Simulation summary

amorphous ternary oxide containing indium and gallium in a mole ratio of 1 to 1, O atom (bonded to 2 In and 2 Ga; 3.09 Å from the defect) at interstitial H (charge -1; as H on metal; nearest metals In at 1.9 Å, In at 2.0 Å, Ga at 2.6 Å, In at 2.9 Å and Ga at 3.4 Å) | DFT (r2SCAN) (remark: such values missed their lab check; a learned potential made the glass; usually not the lowest form at this charge; includes a lasting rearrangement of the glass) | quadrupole coupling C_Q of ¹⁷O 2.32 MHz | field-gradient asymmetry η 0.32
SiHN(C(CH3)(NCH3))(CH3) adsorbed on the Si-terminated (111) surface of CoSi2 | r2SCAN+rVV10//rev-vdW-DF2 (remark: the same calculation in rev-vdW-DF2 missed its lab check) | formation energy (against CH4(g), NH3(g), SiH4(g) and H2(g)) 2.56 eV
vacancy-compensated Sc-doped Pca2₁ HfO2, Sc on 6.25% of cation sites and vacancies on 1.56% of O sites, biaxially strained (+3%) (111) film, one Hf30Sc2O63 special quasi-random supercell, monodomain state, direction 1 the long axis and direction 3 the polar axis, with P measured from fluorite | r2SCAN+rVV10 (remark: not checked against measurements; functionals disagree widely) | piezoelectric constant e33 -1.87 C/m²
bare Ru(0001), inhibitor layer of benzaldehyde (bound by benzaldehyde → C7H5O* + ½ H2), 1.57 nm² cell | RPBE//r2SCAN+rVV10 (remark: r2SCAN+rVV10 missed its lab check on layers' densities and losses) | reaction energy per added molecule (from 0 to 0.6 per nm²) -0.72 eV | reaction energy per added molecule (from 0.6 to 1.3 per nm²) -0.58 eV | reaction energy per added molecule (from 1.3 to 1.9 per nm²) -0.29 eV | reaction energy per added molecule (from 1.9 to 2.5 per nm²) 0.37 eV | reaction energy per added molecule (from 2.5 to 3.2 per nm²) 0.99 eV
TiN(111) with a full O layer on the sites of the next N layer and one third of the O terminated by H, versus amorphous SiO2 (4.1 OH/nm²), initial uptake of HfCl4 after the inhibitor trimethoxy(propyl)silane (100 Pa; a layer with a one-molecule gap in each cell wherever it stays), under 10 Pa of precursor | transition-state theory on rev-vdW-DF2//r2SCAN+rVV10 (no better than guessing on published processes) (remark: this method missed its lab check on sticking probabilities; first steps on ideal surfaces, not a film's selectivity; one patch of a glass that a learned potential made; the slab has a lower form; this approach missed its lab check on selectivity) | log10 of the uptake rate on oxidised TiN over that on SiO2 (150 °C) 0.1 | log10 of the uptake rate on oxidised TiN over that on SiO2 (250 °C) 0.4 | log10 of the uptake rate on oxidised TiN over that on SiO2 (350 °C) 1.0
AlN(0001), with three F for every four top Al atoms, etch step *AlF2 + HF(g) → *AlF2-F + H (on 1 N) (HF splitting its H-F bond), lateral cell size: 1.00 nm² | r2SCAN+rVV10 (remark: not checked against measurements; other bonds change too; the polar slab has an unscreened field; the product isn't quite the equation's) | reaction energy (from the separated reactants to the product) -1.30 eV
NH2 adsorbed on the hydroxylated anatase TiO2 (001) surface (4.7 terminal OH nm⁻²), 0.78 intact molecules per nm² | r2SCAN+rVV10 (remark: not checked against measurements; the real surface's reconstruction is left out) | adsorption energy (negative if bound) -0.69 eV
the reaction CCHCHCCCHC* → CHCHCCCHC* + C* on Ir(211) | harmonic transition-state theory on rev-vdW-DF2 (remark: this method missed its lab check on barriers) | log10 of the forward rate constant in s⁻¹ (200 °C) 1.8 | log10 of the forward rate constant in s⁻¹ (300 °C) 3.8 | log10 of the forward rate constant in s⁻¹ (400 °C) 5.1 | log10 of the backward rate constant in s⁻¹ (300 °C, per site at unit coverages) 0.1
slab model of the tetragonal ZrO2 (100) surface (P42/nmc, free-standing, 4 cation layers), indices based on a 3.6 × 3.6 × 5.2 Å unit cell, bare surfaces | r2SCAN+rVV10 (remark: not checked against measurements; the film left that phase as it relaxed, and what it became depends on the search) | effective coordination number in cation layer 1 (counted from the surface, mean of both faces) 5.6 | effective coordination number in cation layer 2 (counted from the surface, mean of both faces) 6.4
Si DB backed by three O atoms near the Si0.75Ge0.25(001)/SiO2 interface, Si0.75Ge0.25 strained to Si, 3.6 Å into the amorphous SiO2 from interface 2, total charge 0, reaction: Si• + HCl → Si-Cl + H | RPBE (remark: one path at one site in one model; the released atom ends up bonded, not free; an end point may not be fully relaxed; more than one step, with one saddle converged; the path dips below its start; not checked against measurements) | forward barrier 0.43 eV
a-In–Ga–Zn–O with cation ratio In:Ga:Zn = 1:1:4, H atom (neighbours Zn at 1.63 Å (which has 3 O), Zn at 1.67 Å (3 O); nearest O at 2.41 and 2.85 Å) at an O vacancy holding one H (charge -1; as H on metal; the missing O was bonded to 1 Ga and 2 Zn; nearest metals Zn at 1.6 Å, Zn at 1.7 Å, Zn at 2.1 Å, Zn at 2.2 Å and Zn at 3.3 Å) | LAK on r2SCAN geometries (remark: such values missed their lab check, which had only other elements; a learned potential made the glass; it may ionize in a larger cell; metals trap two of the electrons, and in HSE06 such forms are almost never as stable as charge +1; includes a lasting rearrangement of the glass) | quadrupole coupling C_Q of ²H 0.081 MHz | field-gradient asymmetry η 0.20
electron-induced loss of a singly charged hydrogen cation from gas-phase Ta(O)H2 leaving neutral Ta(O)H and 2 free electrons | PBE0-D3(BJ)//ωB97X-D3(BJ) (remark: not checked against measurements; a ground state's spin is unsure) | thermochemical threshold energy at 0 K 16.78 eV
reaction Ti(N(CH3)2)2Cl2* + Si* → Ti(N(CH3)2)2Cl* + SiCl* on Si-terminated C54-TiSi2(111) | harmonic transition-state theory on optB88-vdW//rev-vdW-DF2 (remark: the same calculation in rev-vdW-DF2 missed its lab check on barriers; the surface itself rearranges; the barrier may be too low, as DFT didn't follow the whole path) | log10 of the forward rate constant in s⁻¹ (200 °C, per site at unit coverages) 4.7 | log10 of the forward rate constant in s⁻¹ (300 °C, per site at unit coverages) 6.2 | log10 of the forward rate constant in s⁻¹ (400 °C, per site at unit coverages) 7.2
the aqueous reaction HF + [BF3(OH)]⁻ → [BF4]⁻ + H2O, undissociated molecules at 1 mol/L in pure water, no explicit solvent | ωB97M-V/SMD//B3LYP-D4 (remark: ωB97M-V favors borates' fluorination far too much, to judge by measurements; the continuum hydrates HF too weakly) | Gibbs energy of reaction at 25 °C -49.3 kJ/mol | electronic energy of reaction -57.1 kJ/mol
gaseous RhCl2⁺, quintet, cation of: rhodium dichloride | PBE0-D3(BJ)//ωB97X-D3(BJ) (remark: the singlet is spin-contaminated, so the true gap may differ much; a ground state's spin is unsure) | electronic energy of the singlet relative to the quintet 0.35 eV
SiCl2SiCl3* fragmentation step giving SiCl3* + SiCl2* on a CoSi(100) slab with an Co/Si mixed termination | RPBE//rev-vdW-DF2 (remark: an adsorbate has partly split; the saddle has no imaginary mode on a rigid slab; the barrier may be far too high, as the path may not begin at the reactant's lowest pose) | activation barrier from the adsorbed reactant 0.30 eV
the gas-phase reaction Cu(acac)(N2) → Cu(acac) + N2, acac: acetylacetonato | a collision-limit estimate on ωB97M(2)//PBE0-D3(BJ) (remark: not checked against measurements) | log10 of an upper bound on the high-pressure rate constant in s⁻¹ (200 °C) 7.4 | log10 of an upper bound on the high-pressure rate constant in s⁻¹ (300 °C) 9.0 | log10 of an upper bound on the high-pressure rate constant in s⁻¹ (400 °C) 10.2
gas-phase reaction WCl5 + HF → WFCl4 + HCl | transition-state theory on PBE0-D3(BJ) (remark: not checked against measurements; spin-orbit coupling is treated only roughly; the barrier from the reactants' complex may be much higher) | log10 of the rate per molecule in s⁻¹ under 100 Pa of the co-reactant (200 °C) 1.3 | log10 of the rate per molecule in s⁻¹ under 100 Pa of the co-reactant (300 °C) 1.6 | log10 of the rate per molecule in s⁻¹ under 100 Pa of the co-reactant (400 °C) 1.8
Al(110) | DFT (PBEsol) | work function 4.01 eV
palladium silicide (Pd2Si) (space group P-62m), one N atom captured by the Pd monovacancy, energetically preferred Pd site, N adjacent to 2 Si, includes forming the vacancy, N2 gas as the nitrogen source, removed atom going to pure palladium | PBEsol on rescaled r2SCAN geometries (remark: not checked against measurements) | solution energy (without zero-point energy) 3.20 eV | solution energy (with zero-point energy from r2SCAN) 3.21 eV
amorphous-phase InGaZnO4, O atom (bonded to 2 In, 1 Ga and 1 Zn; 3.54 Å from the defect) at interstitial H (charge -1; as a hydroxyl; nearest metals Zn at 2.5 Å, Zn at 2.5 Å, Ga at 2.7 Å, In at 2.9 Å and Ga at 3.0 Å) | HSE06 on r2SCAN geometries (remark: such values missed their lab check; a learned potential made the glass; it may ionize in a larger cell; metals trap two of the electrons, and in HSE06 such forms are almost never as stable as charge +1) | quadrupole coupling C_Q of ¹⁷O 1.75 MHz
HCl adsorbed on Si-terminated ZrSi2(021) (axes c < a < b) | rev-vdW-DF2 (remark: this method missed its lab check on binding energies; some starts fell apart, so it may be short-lived) | harmonic free energy of adsorption at 10 Pa (200 °C) 0.80 eV | harmonic free energy of adsorption at 10 Pa (300 °C) 1.00 eV | harmonic free energy of adsorption at 10 Pa (400 °C) 1.21 eV
a-In–Ga–Zn–O with cation ratio In:Ga:Zn = 3:1:2, Zn atom (bonded to 5 O at 1.98 to 2.23 Å), defect-free, melt-quenched sample 3 | LAK on r2SCAN geometries (remark: such values missed their lab check; a learned potential made the glass) | quadrupole coupling C_Q of ⁶⁷Zn 13.4 MHz
bare Cu(111) surface, C atom (bonded to H and 2 C; one of 4 alike) of intact adsorbed benzotriazole, at a coverage of 1.14/nm² | r2SCAN+rVV10 | bond length C-H 1.08 Å | shortest bond length C-C 1.38 Å | longest bond length C-C 1.40 Å | height above the adsorbate-free surface's top heavy atom 3.2 Å